| formula | symmetry | system | theory | AMSET electron mobility along the second-best axis at room temperature [cm²/Vs] | ratio of POP to total scattering rate for electrons in the pristine crystal at room temperature [%] | Fröhlich scattering rate for electrons in the pristine material at room temperature [per ps] | AMSET carrier mobility at an n-type doping level of 10¹⁹ cm⁻³ and T = 300 K [cm²/Vs] | n-type electrical conductivity from AMSET at a carrier density of 10¹⁹ cm⁻³ and T = 300 K [S/cm] | (S²σ)_max along the best-performing axis (n-type, T = 300 K, AMSET) [μW/(cm K²)] |
|---|---|---|---|---|---|---|---|---|---|
| Ca2GeHfO6 | P21/c | temperature: 300, carriers: electrons, doping: 19 | DFT-r2SCAN | 50 | 96 | 45.5 | 63 | 101 | 17.1 |